{"formula": "orthorhombic As2 Cd1 Ge1 In2 Sb2", "sg": "Fmm2, orthorhombic", "xc": "HSE06", "theoretical band gap [eV]": 0.2}
{"formula": "MgBePb2As4", "sg": "I-4", "xc": "SevenNet-l3i5 (machine-learned potential)", "shear modulus (Hill average) [GPa]": 12.01, "Young's modulus (Hill average) [GPa]": 33.38, "elastic constant C11 [GPa]": 60.09, "elastic constant C12 [GPa]": 42.05, "elastic constant C13 [GPa]": 45.26, "elastic constant C33 [GPa]": 72.51}
{"formula": "tetragonal In2 Pd1 Pt1 Ti2 Zn2", "sg": "P-4m2, tetragonal", "xc": "PBEsol", "remark": "without LO-TO splitting", "highest zone-center phonon [cm-1]": 237}
{"formula": "tetragonal Cr1 Ni4", "sg": "I4/m, tetragonal", "xc": "HSE12s", "theoretical band gap [eV]": 0.0}
{"formula": "orthorhombic Ag1 Al1 In1 Zr1", "sg": "Pmmm, orthorhombic", "xc": "LDA", "volume [Å³/atom]": 18}
{"formula": "InAl3AsBi3", "sg": "Amm2", "xc": "PBEsol", "formation energy [eV/atom]": 0.0}
{"formula": "Ba2HgO3", "sg": "R-3m", "xc": "HSE06", "volume [Å³/atom]": 23}
{"formula": "tetragonal Os1 Pt4", "sg": "I4/m, tetragonal", "xc": "PBEsol", "lowest optical phonon at the zone centre (negative if imaginary) [cm⁻¹]": 120.0}
{"formula": "orthorhombic S1 Si1", "sg": "Cmc2_1, orthorhombic", "xc": "HSE06+D3(BJ)", "remark": "without LO-TO splitting", "highest zone-center phonon [cm-1]": 618}
{"formula": "tetragonal ordered ScZr0.5Ti0.5Au4", "sg": "I4/mmm, tetragonal", "xc": "PET-OMat-S (machine-learned potential)", "bulk modulus [GPa]": 132}
{"formula": "Ti2WRh", "sg": "P4/mmm", "xc": "PBEsol", "elastic constant C13 [GPa]": 145.3, "elastic constant C33 [GPa]": 330.1, "elastic constant C44 [GPa]": 90.00, "Drude plasma energy (mean over directions) [eV]": 4.910, "Drude plasma energy (in the basal plane) [eV]": 5.205, "resistivity times mean free path, ρλ (mean over directions) [10⁻¹⁶ Ω m²]": 10.36}
{"formula": "triclinic ordered Na0.5Li0.5NiO2", "sg": "P-1, triclinic", "xc": "PET-OMat-S (machine-learned potential)", "bulk modulus [GPa]": 109}